[r²SCAN] Sr3Au2Al4 in C2/m: colour CIELAB (L*) = 83, colour CIELAB (a*) = -3, colour CIELAB (b*) = 26, colour CIELAB (C*) = 26